Simulation summary

Task: estimate the PBEsol (partly with r2SCAN force constants) + T-matrix and Boltzmann transport result for a Li interstitial defect in B4 zinc oxide (+1 charge state, 1 × 10²⁰ defects per cm³, excluding scattering by free carriers, isotropic average) (remark: the same calculation in r2SCAN missed its lab check on dopants that give free carriers; the defect's scattering is probably a little low).
Answer: lattice thermal conductivity at 300 K (with only the defect's force-constant change, as if it had no mass) 36.5 W/(m K)

Task: estimate the PBEsol (partly with r2SCAN force constants) + T-matrix and Boltzmann transport result for P replacing Al in wurtzite aluminum nitride (charge state 0, defect concentration 1×10²⁰ cm⁻³, orientational average) (remark: the same calculation in r2SCAN missed its lab check).
Answer: lattice thermal conductivity at 300 K (free paths limited by boundaries to 20 nm) 26.5 W/(m K), lattice thermal conductivity at 300 K (free paths limited by boundaries to 100 nm) 52.5 W/(m K) and lattice thermal conductivity at 300 K (free paths limited by boundaries to 1000 nm) 81.7 W/(m K)

Task: estimate the HSE06 (partly with r2SCAN force constants) + T-matrix and Boltzmann transport result for Y replacing Ga in rhombohedral indium gallium zinc oxide (ZnInGaO4) in R3m, #160 (ordered structural model, uncharged defects at 1 × 10²⁶ m⁻³, orientation-averaged) (remark: the same calculation in r2SCAN missed its lab check; the real, disordered material conducts heat much less well).
Answer: lattice thermal conductivity at 300 K (with only the defect's mass change) 25.2 W/(m K) and lattice thermal conductivity at 300 K (with only the defect's force-constant change) 23.4 W/(m K)

Task: estimate the HSE06 (partly with r2SCAN force constants) + T-matrix and Boltzmann transport result for As replacing Sn in cassiterite (tin dioxide) (charge state +1, free-carrier scattering neglected, defect concentration 1 × 10²⁰ cm⁻³) (remark: the same calculation in r2SCAN missed its lab check on dopants that give free carriers; the defect's scattering is probably a little low).
Answer: lattice thermal conductivity at 300 K (perpendicular to c) 35.3 W/(m K) and lattice thermal conductivity at 300 K (along c) 52.0 W/(m K)

Task: estimate the HSE06 (partly with r2SCAN force constants) + T-matrix and Boltzmann transport result for Bi replacing C in 4H-silicon carbide (polytype 4H, site C_h, q = +1, carrier scattering excluded, direction-averaged) (remark: the same calculation in r2SCAN missed its lab check on dopants that give free carriers; the defect's scattering is probably a little low; rough, as it's largely extrapolated to long waves; from a small supercell, whose images affect the defect strongly).
Answer: lattice thermal conductivity at 300 K (1e21 defects/cm³) 32.5 W/(m K)

Task: estimate the r2SCAN + T-matrix and Boltzmann transport result for Si replacing Ga in cubic gallium arsenide (charge state +1, free-carrier scattering neglected, defect concentration 1 × 10²⁰ cm⁻³) (remark: this method missed its lab check on dopants that give free carriers; the defect's scattering is probably a little low).
Answer: lattice thermal conductivity at 300 K (with only the defect's force-constant change) 38.3 W/(m K)

Q: What does r2SCAN + T-matrix and Boltzmann transport give for Cr replacing Al in alpha-alumina (charge state 0, 3 unpaired spins, defect concentration 1e20 cm⁻³, isotropic average) (remark: this method missed its lab check; leaves out scattering by the defect's spin or reorientation)?
A: The lattice thermal conductivity at 300 K (free paths limited by boundaries to 20 nm) is 12.7 W/(m K), the lattice thermal conductivity at 300 K (free paths limited by boundaries to 100 nm) is 21.2 W/(m K) and the lattice thermal conductivity at 300 K (free paths limited by boundaries to 1000 nm) is 31.4 W/(m K).

Task: estimate the r2SCAN + T-matrix and Boltzmann transport result for As replacing Ga in β-gallium oxide in C2/m, #12 (1 × 10²⁰ charge-neutral defects per cm³ on octahedral gallium sites, mean over crystal directions) (remark: this method missed its lab check).
Answer: lattice thermal conductivity at 300 K (free paths limited by boundaries to 20 nm) 5.54 W/(m K), lattice thermal conductivity at 300 K (free paths limited by boundaries to 100 nm) 8.89 W/(m K) and lattice thermal conductivity at 300 K (free paths limited by boundaries to 1000 nm) 13.5 W/(m K)

Q: What does r2SCAN + T-matrix and Boltzmann transport give for Fe on Ge's site in zinc-blende GeSi in F-43m (ordered model, charge -1, 1 unpaired electron, no free-carrier scattering, 1e20 defects/cm³) (remark: this method missed its lab check on dopants that give free carriers; leaves out scattering by the defect's spin or reorientation; rough, as its electronic state depends on the k-points; the real, disordered material conducts heat much less well)?
A: The lattice thermal conductivity at 300 K (free paths limited by boundaries to 20 nm) is 7.86 W/(m K), the lattice thermal conductivity at 300 K (free paths limited by boundaries to 100 nm) is 15.6 W/(m K) and the lattice thermal conductivity at 300 K (free paths limited by boundaries to 1000 nm) is 22.5 W/(m K).

Task: estimate the r2SCAN + T-matrix and Boltzmann transport result for a substitutional Sb dopant in cubic diamond (carbon) (charge state +1, free-carrier scattering neglected, defect concentration 1 × 10²⁰ cm⁻³) (remark: this method missed its lab check on dopants that give free carriers).
Answer: lattice thermal conductivity at 300 K (with only the defect's mass change) 524 W/(m K) and lattice thermal conductivity at 300 K (with only the defect's force-constant change) 910 W/(m K)

Task: estimate the r2SCAN + T-matrix and Boltzmann transport result for Mg on Al's site in AlSb in F-43m (charge -1, no free-carrier scattering) (remark: this method missed its lab check on dopants that give free carriers; the defect's scattering is probably a little low).
Answer: lattice thermal conductivity at 300 K (1e17 defects/cm³) 62.7 W/(m K), lattice thermal conductivity at 300 K (1e18 defects/cm³) 62.1 W/(m K), lattice thermal conductivity at 300 K (1e19 defects/cm³) 56.4 W/(m K), lattice thermal conductivity at 300 K (1e20 defects/cm³) 35.5 W/(m K) and lattice thermal conductivity at 300 K (1e21 defects/cm³) 14.5 W/(m K)

Q: What does r2SCAN + T-matrix and Boltzmann transport give for Ta replacing Ga in hexagonal gallium nitride (+2 charge state, 1 × 10²⁰ defects per cm³, excluding scattering by free carriers, isotropic average) (remark: this method missed its lab check on dopants that give free carriers; the defect's scattering is probably a little low)?
A: The lattice thermal conductivity at 300 K (with only the defect's force-constant change) is 164 W/(m K).